Relaxed structures from a DFT study of W on Si's site at the Frank partial of interstitial type in Si (Fd-3m)

They can include metastable forms and reference structures, such as a clean host or a free molecule. Learned potentials proposed many of the starting structures, and made any amorphous part.

The defect in the dipole's cell (Si623W, charge -2), relaxed in r2SCAN with forces of up to 0.20 eV/Å left:
624
Lattice="20.0514 -20.3168 -0.0005 20.2121 20.3168 -0.0013 0 0 15.3992" pbc="T T T"
Si 25.348 -12.392 0.013
Si 25.373 -10.047 0.039
Si 18.645 -9.747 0.023
Si 14.104 -9.138 0.02
Si 20.899 -8.997 0.032
Si 14.139 -6.748 0.05
Si 30.003 -4.146 0.036
Si 29.896 4.31 0.033
Si 23.336 5.913 0.049
Si 29.953 6.654 0.012
Si 25.563 6.795 0.029
Si 18.811 9.018 0.026
Si 25.597 9.184 0
Si 21.06 9.77 0.009
Si 14.33 10.039 0.042
Si 14.349 12.378 0.008
Si 27.658 -9.519 0.072
Si 27.668 -7.135 0.07
Si 20.945 -6.642 0.06
Si 29.927 -6.552 0.059
Si 16.374 -5.884 0.064
Si 23.232 -5.946 0.064
Si 23.312 -3.563 0.084
Si 16.399 -3.506 0.107
Si 11.813 -2.799 0.12
Si 25.62 -2.835 0.078
Si 18.678 -2.732 0.104
Si 25.728 -0.396 0.127
Si 28.008 0.603 0.136
Si 21.047 2.75 0.098
Si 27.831 3.015 0.05
Si 23.317 3.534 0.083
Si 16.458 3.602 0.119
Si 16.502 5.976 0.081
Si 9.773 6.556 0.116
Si 18.782 6.667 0.06
Si 12.04 7.134 0.098
Si 12.042 9.514 0.073
Si 18.736 -0.363 0.166
W 30.231 -0.362 0.173
Si 21.015 0.378 0.15
Si 14.17 2.895 0.152
Si 9.75 4.161 0.169
Si 14.184 0.478 0.268
Si 11.922 -0.289 0.424
Si 8.293 -1.334 1.482
Si 6.004 -1.136 1.61
Si 33.649 -1.121 1.649
Si 31.388 1.431 1.571
Si 5.932 1.125 1.668
Si 33.665 1.151 1.701
Si 22.073 18.349 1.75
Si 19.728 -19.146 1.789
Si 6.405 -4.766 1.849
Si 8.521 -3.628 1.849
Si 35.778 -1.941 1.759
Si 3.819 1.954 1.76
Si 37.794 1.982 1.792
Si 22.14 16.007 1.843
Si 19.922 19.158 1.774
Si 24.101 -16.062 1.88
Si 17.537 -15.99 1.873
Si 19.734 -15.199 1.877
Si 26.433 -13.252 1.937
Si 13.06 -13.182 1.902
Si 19.739 -12.865 1.912
Si 15.244 -12.211 1.913
Si 21.978 -12.138 1.922
Si 15.263 -9.852 1.94
Si 10.803 -9.543 1.916
Si 10.874 -7.174 1.901
Si 33.359 -4.764 1.901
Si 35.641 -4.25 1.872
Si 31.146 3.717 1.913
Si 6.348 4.739 1.899
Si 33.278 4.807 1.879
Si 28.81 7.268 1.944
Si 22.211 9.032 1.937
Si 28.891 9.627 1.924
Si 17.695 9.813 1.948
Si 24.44 9.89 1.924
Si 17.718 12.149 1.912
Si 24.453 12.249 1.89
Si 19.953 12.88 1.896
Si 13.264 13.235 1.934
Si 26.639 13.223 1.877
Si 19.946 15.212 1.86
Si 28.74 -10.442 2.002
Si 22.012 -9.8 1.953
Si 24.292 -9.17 1.965
Si 17.496 -9.004 1.951
Si 31.007 -7.492 1.981
Si 24.332 -6.801 1.987
Si 17.529 -6.641 1.982
Si 26.617 -6.177 1.996
Si 12.985 -6.005 1.978
Si 19.796 -5.871 1.987
Si 26.685 -3.757 2.002
Si 12.985 -3.577 2.035
Si 19.846 -3.507 2.017
Si 28.985 -3.13 2.006
Si 22.144 -2.778 2.012
Si 15.242 -2.724 2.039
Si 22.214 -0.404 2.05
Si 17.606 2.798 2.044
Si 24.477 2.76 2.015
Si 19.893 3.529 2.021
Si 26.697 3.664 2.018
Si 19.926 5.892 1.987
Si 26.711 6.083 1.975
Si 13.109 6.201 2.026
Si 22.187 6.669 1.971
Si 15.392 6.817 2.003
Si 8.688 7.495 2.024
Si 15.419 9.178 1.969
Si 10.956 10.443 1.994
Si 17.588 0.424 2.096
Si 24.513 0.365 2.055
Si 10.787 3.153 2.128
Si 13.069 3.796 2.067
Si 15.321 -0.333 2.162
Si 28.991 -0.654 2.35
Si 10.873 0.718 2.427
Si 8.816 -0.062 3.345
Si 30.948 0.137 3.488
Si 5.027 -1.928 3.559
Si 32.563 -1.577 3.636
Si 7.132 1.597 3.589
Si 34.633 1.944 3.642
Si 20.729 -18.344 3.724
Si 2.87 -1.159 3.664
Si 36.799 -1.144 3.685
Si 2.819 1.155 3.691
Si 36.784 1.173 3.709
Si 18.894 18.356 3.696
Si 20.808 -15.999 3.798
Si 23.029 -15.263 3.809
Si 16.436 -15.221 3.802
Si 16.407 -12.896 3.835
Si 23.065 -12.948 3.845
Si 18.624 -12.093 3.841
Si 11.951 -10.211 3.839
Si 7.594 -7.693 3.817
Si 9.723 -6.526 3.818
Si 5.199 -4.218 3.767
Si 9.747 -4.141 3.799
Si 32.275 -3.873 3.81
Si 7.432 3.881 3.821
Si 34.476 4.24 3.797
Si 29.972 6.589 3.847
Si 32.102 7.745 3.83
Si 27.745 10.266 3.848
Si 21.068 12.111 3.824
Si 23.283 12.921 3.811
Si 16.623 12.953 3.833
Si 23.24 15.243 3.773
Si 16.655 15.269 3.8
Si 18.868 16.011 3.781
Si 25.347 -12.391 3.862
Si 25.372 -10.047 3.889
Si 18.641 -9.75 3.872
Si 27.658 -9.518 3.922
Si 14.106 -9.141 3.868
Si 20.893 -9.005 3.881
Si 27.665 -7.133 3.922
Si 14.141 -6.75 3.898
Si 20.932 -6.652 3.909
Si 29.93 -6.555 3.919
Si 23.215 -5.965 3.915
Si 16.376 -5.884 3.911
Si 29.964 -4.153 3.937
Si 23.276 -3.588 3.938
Si 25.569 -2.879 3.944
Si 18.683 -2.733 3.946
Si 21.047 2.748 3.947
Si 27.898 2.869 3.931
Si 23.317 3.529 3.937
Si 29.943 4.212 3.854
Si 23.334 5.911 3.901
Si 16.503 5.973 3.929
Si 18.782 6.666 3.909
Si 25.556 6.802 3.895
Si 12.038 7.136 3.945
Si 18.812 9.017 3.875
Si 25.591 9.19 3.859
Si 12.04 9.518 3.917
Si 21.061 9.769 3.86
Si 14.329 10.04 3.892
Si 14.347 12.38 3.858
Si 16.402 -3.506 3.953
Si 11.812 -2.8 3.971
Si 25.583 -0.458 4.037
Si 18.749 -0.363 3.999
Si 21.035 0.376 3.972
Si 14.17 2.893 3.999
Si 16.458 3.6 3.967
Si 9.749 4.161 4.018
Si 9.772 6.557 3.964
Si 14.184 0.477 4.114
Si 27.848 0.354 4.165
Si 11.922 -0.291 4.272
Si 8.29 -1.334 5.333
Si 6.001 -1.134 5.462
Si 5.93 1.126 5.523
Si 31.399 1.372 5.501
Si 19.702 -19.145 5.648
Si 35.841 -1.947 5.632
Si 33.736 -1.109 5.572
Si 33.679 1.153 5.563
Si 3.815 1.953 5.619
Si 22.066 18.353 5.595
Si 19.913 19.16 5.619
Si 24.098 -16.064 5.731
Si 17.526 -15.992 5.724
Si 19.726 -15.205 5.728
Si 6.404 -4.763 5.705
Si 33.339 -4.742 5.74
Si 35.633 -4.251 5.722
Si 8.521 -3.628 5.702
Si 37.76 1.979 5.658
Si 6.346 4.738 5.749
Si 33.284 4.797 5.737
Si 24.451 12.253 5.743
Si 19.952 12.883 5.743
Si 26.638 13.227 5.737
Si 19.948 15.216 5.708
Si 22.14 16.011 5.691
Si 26.431 -13.254 5.786
Si 13.055 -13.192 5.755
Si 19.731 -12.872 5.763
Si 15.24 -12.219 5.765
Si 21.97 -12.147 5.773
Si 15.258 -9.859 5.791
Si 22.001 -9.81 5.804
Si 10.804 -9.558 5.764
Si 24.28 -9.185 5.816
Si 17.49 -9.011 5.801
Si 31.006 -7.506 5.833
Si 10.874 -7.185 5.751
Si 24.311 -6.821 5.839
Si 17.52 -6.648 5.832
Si 12.985 -6.011 5.827
Si 19.784 -5.88 5.838
Si 31.167 3.673 5.757
Si 19.925 5.89 5.836
Si 26.716 6.041 5.814
Si 22.185 6.668 5.822
Si 28.826 7.218 5.782
Si 22.21 9.032 5.789
Si 15.42 9.174 5.815
Si 28.897 9.591 5.768
Si 17.694 9.813 5.796
Si 24.437 9.895 5.779
Si 10.957 10.433 5.843
Si 17.718 12.149 5.759
Si 13.26 13.247 5.775
Si 28.738 -10.446 5.851
Si 26.594 -6.206 5.851
Si 26.639 -3.797 5.867
Si 12.986 -3.58 5.884
Si 19.827 -3.517 5.868
Si 28.919 -3.156 5.893
Si 22.116 -2.791 5.866
Si 15.244 -2.726 5.887
Si 22.147 -0.414 5.912
Si 24.413 0.344 5.936
Si 17.593 0.422 5.935
Si 24.47 2.742 5.865
Si 17.605 2.796 5.892
Si 19.89 3.526 5.869
Si 26.718 3.609 5.859
Si 13.07 3.795 5.915
Si 13.109 6.199 5.872
Si 15.393 6.814 5.85
Si 8.686 7.492 5.873
Si 15.324 -0.335 6.006
Si 10.788 3.153 5.977
Si 28.854 -0.711 6.176
Si 10.878 0.718 6.275
Si 8.823 -0.062 7.191
Si 30.823 0.059 7.328
Si 5.017 -1.922 7.409
Si 7.143 1.597 7.435
Si 32.516 -1.596 7.476
Si 2.857 -1.157 7.516
Si 2.802 1.156 7.545
Si 34.569 1.932 7.55
Si 20.706 -18.347 7.583
Si 5.194 -4.21 7.617
Si 9.75 -4.146 7.648
Si 36.832 -1.143 7.558
Si 36.739 1.171 7.581
Si 23.237 15.249 7.622
Si 16.657 15.265 7.644
Si 18.868 16.011 7.629
Si 18.918 18.357 7.559
Si 20.799 -16.004 7.651
Si 23.021 -15.269 7.66
Si 16.43 -15.23 7.659
Si 23.058 -12.955 7.696
Si 16.398 -12.905 7.689
Si 25.341 -12.401 7.713
Si 18.615 -12.102 7.693
Si 11.947 -10.224 7.692
Si 25.362 -10.059 7.739
Si 18.632 -9.759 7.723
Si 14.101 -9.15 7.72
Si 20.883 -9.017 7.732
Si 14.137 -6.758 7.75
Si 9.725 -6.533 7.666
Si 32.251 -3.891 7.661
Si 7.433 3.882 7.67
Si 29.945 4.15 7.708
Si 34.469 4.232 7.664
Si 23.335 5.907 7.749
Si 29.978 6.544 7.7
Si 25.565 6.787 7.733
Si 32.096 7.728 7.684
Si 18.809 9.016 7.723
Si 25.597 9.178 7.702
Si 21.057 9.771 7.708
Si 14.33 10.037 7.733
Si 27.758 10.239 7.696
Si 21.064 12.113 7.673
Si 14.35 12.377 7.694
Si 27.814 12.606 7.664
Si 16.626 12.95 7.681
Si 23.276 12.928 7.659
Si 27.65 -9.535 7.772
Si 27.651 -7.156 7.773
Si 20.917 -6.665 7.76
Si 29.92 -6.588 7.768
Si 23.196 -5.984 7.767
Si 16.371 -5.89 7.763
Si 29.935 -4.197 7.782
Si 23.242 -3.608 7.792
Si 16.395 -3.511 7.805
Si 25.525 -2.91 7.801
Si 11.816 -2.801 7.82
Si 18.673 -2.737 7.801
Si 20.993 0.374 7.833
Si 21.039 2.746 7.795
Si 27.878 2.811 7.792
Si 14.17 2.893 7.849
Si 23.312 3.527 7.783
Si 16.457 3.598 7.815
Si 16.502 5.971 7.777
Si 9.772 6.556 7.814
Si 18.78 6.665 7.757
Si 12.041 7.13 7.793
Si 12.044 9.507 7.763
Si 25.497 -0.488 7.895
Si 18.722 -0.367 7.855
Si 9.75 4.161 7.867
Si 27.745 0.275 7.993
Si 14.189 0.476 7.963
Si 11.927 -0.291 8.121
Si 8.293 -1.334 9.178
Si 6.004 -1.134 9.308
Si 33.712 -1.133 9.406
Si 5.941 1.127 9.366
Si 31.225 1.256 9.433
Si 19.673 -19.145 9.509
Si 6.404 -4.762 9.547
Si 8.522 -3.627 9.548
Si 35.828 -1.951 9.477
Si 33.539 1.124 9.452
Si 3.828 1.953 9.458
Si 37.718 1.97 9.531
Si 22.138 16.011 9.543
Si 22.068 18.354 9.456
Si 19.916 19.16 9.487
Si 24.099 -16.063 9.58
Si 17.514 -16.001 9.584
Si 19.716 -15.212 9.583
Si 26.43 -13.256 9.637
Si 13.04 -13.213 9.611
Si 19.722 -12.88 9.615
Si 15.227 -12.232 9.618
Si 21.961 -12.157 9.624
Si 15.252 -9.869 9.643
Si 10.803 -9.565 9.616
Si 10.875 -7.19 9.601
Si 33.354 -4.773 9.568
Si 35.638 -4.257 9.565
Si 31.146 3.594 9.63
Si 6.347 4.736 9.599
Si 33.257 4.769 9.597
Si 28.844 7.182 9.644
Si 22.207 9.033 9.634
Si 28.907 9.565 9.622
Si 17.694 9.811 9.646
Si 24.433 9.898 9.615
Si 17.717 12.147 9.609
Si 24.449 12.254 9.584
Si 19.951 12.883 9.595
Si 13.266 13.223 9.614
Si 26.636 13.228 9.574
Si 19.945 15.216 9.559
Si 28.738 -10.452 9.702
Si 21.989 -9.824 9.655
Si 24.265 -9.206 9.667
Si 17.484 -9.018 9.653
Si 31.013 -7.532 9.673
Si 24.288 -6.848 9.69
Si 17.516 -6.654 9.684
Si 26.565 -6.248 9.703
Si 12.984 -6.013 9.679
Si 19.78 -5.885 9.691
Si 26.588 -3.856 9.716
Si 12.986 -3.582 9.735
Si 19.82 -3.521 9.723
Si 28.855 -3.246 9.721
Si 22.106 -2.795 9.725
Si 15.243 -2.726 9.739
Si 24.459 2.741 9.712
Si 17.602 2.797 9.743
Si 19.886 3.528 9.718
Si 26.706 3.613 9.696
Si 19.922 5.892 9.685
Si 26.717 6.042 9.658
Si 13.11 6.199 9.724
Si 22.182 6.669 9.667
Si 15.393 6.814 9.699
Si 8.686 7.488 9.724
Si 15.42 9.174 9.661
Si 10.959 10.415 9.688
Si 22.112 -0.418 9.766
Si 24.363 0.345 9.788
Si 17.588 0.422 9.797
Si 10.788 3.152 9.827
Si 13.07 3.794 9.765
Si 28.71 -0.831 9.931
Si 15.321 -0.334 9.862
Si 10.879 0.717 10.124
Si 8.823 -0.064 11.041
Si 30.648 -0.298 11.169
Si 5.029 -1.927 11.257
Si 32.539 -1.678 11.312
Si 7.143 1.596 11.285
Si 20.736 -18.346 11.411
Si 2.873 -1.159 11.366
Si 36.795 -1.146 11.418
Si 2.825 1.154 11.382
Si 36.657 1.167 11.445
Si 34.457 1.915 11.434
Si 18.892 18.36 11.412
Si 20.806 -16.003 11.499
Si 23.026 -15.267 11.509
Si 16.41 -15.239 11.514
Si 23.061 -12.953 11.545
Si 16.389 -12.912 11.541
Si 18.609 -12.105 11.544
Si 11.948 -10.228 11.542
Si 7.596 -7.699 11.503
Si 9.723 -6.528 11.511
Si 5.197 -4.216 11.464
Si 9.749 -4.143 11.495
Si 32.284 -3.962 11.494
Si 7.434 3.881 11.52
Si 34.441 4.22 11.526
Si 32.092 7.722 11.54
Si 25.589 9.194 11.54
Si 27.748 10.257 11.526
Si 21.066 12.111 11.522
Si 14.35 12.37 11.544
Si 16.625 12.948 11.531
Si 23.28 12.921 11.509
Si 23.239 15.243 11.471
Si 16.657 15.262 11.493
Si 18.865 16.012 11.479
Si 25.343 -12.4 11.564
Si 25.364 -10.059 11.59
Si 18.63 -9.762 11.575
Si 27.651 -9.537 11.625
Si 14.101 -9.15 11.571
Si 20.883 -9.016 11.584
Si 27.657 -7.159 11.624
Si 14.138 -6.757 11.6
Si 20.92 -6.664 11.613
Si 29.932 -6.621 11.604
Si 23.2 -5.98 11.62
Si 16.372 -5.889 11.614
Si 29.967 -4.249 11.588
Si 23.251 -3.605 11.647
Si 21.036 2.749 11.645
Si 27.855 2.82 11.62
Si 23.304 3.534 11.627
Si 29.958 4.079 11.601
Si 23.33 5.915 11.594
Si 16.502 5.975 11.629
Si 29.995 6.498 11.572
Si 18.781 6.666 11.609
Si 25.551 6.811 11.563
Si 12.04 7.131 11.646
Si 18.81 9.017 11.574
Si 12.043 9.509 11.619
Si 21.059 9.769 11.558
Si 14.331 10.032 11.583
Si 16.396 -3.51 11.658
Si 25.535 -2.899 11.65
Si 11.813 -2.8 11.669
Si 18.675 -2.735 11.656
Si 25.472 -0.478 11.724
Si 18.727 -0.364 11.716
Si 21.002 0.377 11.701
Si 14.17 2.894 11.7
Si 16.458 3.601 11.668
Si 9.751 4.16 11.717
Si 9.773 6.555 11.665
Si 27.694 0.31 11.778
Si 14.187 0.478 11.817
Si 11.925 -0.29 11.973
Si 8.294 -1.335 13.031
Si 6.006 -1.136 13.16
Si 29.369 -0.616 13.249
Si 5.94 1.125 13.217
Si 19.713 -19.148 13.326
Si 35.787 -1.951 13.337
Si 33.654 -1.165 13.285
Si 3.827 1.953 13.307
Si 37.773 1.977 13.324
Si 22.073 18.349 13.299
Si 19.922 19.156 13.326
Si 24.102 -16.064 13.43
Si 17.53 -15.995 13.424
Si 19.729 -15.202 13.427
Si 10.875 -7.179 13.446
Si 6.405 -4.766 13.398
Si 33.363 -4.796 13.428
Si 35.64 -4.261 13.415
Si 8.522 -3.629 13.397
Si 33.486 1.083 13.368
Si 6.349 4.737 13.45
Si 28.898 9.603 13.448
Si 24.452 12.249 13.437
Si 19.952 12.881 13.443
Si 26.638 13.224 13.424
Si 19.945 15.213 13.406
Si 22.139 16.007 13.391
Si 26.432 -13.256 13.487
Si 13.04 -13.209 13.468
Si 19.735 -12.868 13.462
Si 15.227 -12.227 13.47
Si 21.975 -12.14 13.473
Si 15.254 -9.864 13.493
Si 22.011 -9.801 13.504
Si 10.803 -9.549 13.458
Si 24.292 -9.171 13.516
Si 17.487 -9.013 13.503
Si 31.01 -7.518 13.537
Si 24.336 -6.8 13.536
Si 17.521 -6.648 13.535
Si 26.625 -6.172 13.546
Si 12.984 -6.007 13.526
Si 19.786 -5.878 13.542
Si 26.715 -3.747 13.548
Si 29.03 -3.121 13.472
Si 26.678 3.679 13.504
Si 33.242 4.772 13.464
Si 19.925 5.893 13.537
Si 26.703 6.087 13.484
Si 22.185 6.67 13.519
Si 28.823 7.234 13.459
Si 22.21 9.033 13.486
Si 15.419 9.179 13.516
Si 17.694 9.812 13.497
Si 24.439 9.891 13.47
Si 10.957 10.425 13.546
Si 17.717 12.148 13.461
Si 13.268 13.209 13.47
Si 28.739 -10.451 13.554
Si 12.985 -3.578 13.584
Si 19.832 -3.514 13.575
Si 22.123 -2.783 13.578
Si 15.242 -2.724 13.59
Si 22.155 -0.406 13.631
Si 17.605 2.799 13.595
Si 24.458 2.758 13.553
Si 19.89 3.529 13.572
Si 31.125 3.594 13.587
Si 13.07 3.796 13.617
Si 13.11 6.201 13.576
Si 15.393 6.818 13.552
Si 8.687 7.488 13.575
Si 15.321 -0.332 13.714
Si 17.588 0.425 13.651
Si 24.422 0.363 13.654
Si 10.789 3.154 13.678
Si 10.876 0.719 13.975
Si 31.298 1.296 14.177
Si 8.821 -0.063 14.892
Si 5.026 -1.928 15.107
Si 32.36 -1.63 15.14
Si 7.139 1.595 15.137
Si 2.869 -1.16 15.214
Si 36.818 -1.153 15.25
Si 2.819 1.154 15.231
Si 34.655 1.916 15.199
Si 20.729 -18.343 15.257
Si 20.809 -16 15.346
Si 5.197 -4.217 15.314
Si 9.747 -4.143 15.346
Si 36.809 1.162 15.253
Si 23.239 15.242 15.322
Si 16.654 15.264 15.347
Si 18.869 16.005 15.33
Si 18.908 18.349 15.254
Si 23.029 -15.263 15.357
Si 16.434 -15.226 15.355
Si 16.407 -12.899 15.385
Si 23.066 -12.948 15.394
Si 18.625 -12.092 15.391
Si 11.947 -10.198 15.39
Si 7.598 -7.702 15.355
Si 9.723 -6.529 15.362
Si 32.328 -3.931 15.354
Si 7.434 3.88 15.371
Si 34.481 4.215 15.352
Si 32.096 7.765 15.387
Si 27.753 10.254 15.379
Si 21.067 12.111 15.373
Si 16.625 12.95 15.384
Si 23.282 12.92 15.359
